DFT results

F6K2Np (#189) by r2SCAN meta-GGA → maximum on-site magnetic moment 2.60 μ_B, magnetisation μ0M 0.00 T, energy of the lowest non-ferromagnetic order relative to the ferromagnetic state -1 meV per magnetic atom
NiNbF6 (R-3) by DFT (PBE) → maximum on-site magnetic moment 1.32 μ_B, magnetisation μ0M 0.10 T, absolute value of the spin polarization at EF 100 %, energy of the lowest non-ferromagnetic order relative to the ferromagnetic state 35 meV per magnetic atom
Ba2BiLaO6 (#225) by DD-RSH-CAM with spin-orbit coupling → calculated energy band gap 5.10 eV; vs measured: Ba2BiLaO6 (phase not stated): optical gap 1.77 eV (powder, diffuse reflectance)
Fe2KLiO4 (#182) by r2SCAN meta-GGA → maximal altermagnetic spin-splitting energy 0.02 eV